DFT results

Calculations on Ag2MgSiTe4 (I-42m) with r2SCAN+rVV10 yield a computed band gap E_g of 0.97 eV.